Simulation summary

Q: What does r2SCAN meta-GGA give for diffusion of interstitial H in zinc-blende aluminum arsenide (q=-1)?
A: The energy barrier for migration in three dimensions is 1.33 eV.

Task: estimate the r2SCAN meta-GGA result for a F–F defect pair (F_i–F_i) in 4H-silicon carbide.
Answer: binding energy of the complex (isolated defects minus complex) for F_i^-1 + F_i^+1 -> (F_i–F_i)^0 1.76 eV and binding energy of the complex (isolated defects minus complex) for F_i^-1 + F_i^-1 -> (F_i–F_i)^-2 -0.42 eV

Q: What does r²SCAN with HSE06 band edges give for a Nd-on-Te substitution in orthorhombic MgTe2O5 in Pbcn, No. 60 (in the growth that favours it most) (remark: further charges may be stable)?
A: The E_f(q = +1, E_F = E_VBM) is 3.16 eV, the E_f(q = 0, E_F = E_VBM) is 2.73 eV and the E_f(q = -1, E_F = E_VBM) is 3.55 eV.

Q: What does r²SCAN with HSE06 band edges give for interstitial H in β-lutetium pyrosilicate?
A: The (+1/-1) charge transition level above the VBM is 4.21 eV and the (+1/-1) charge transition level below the CBM is 2.33 eV.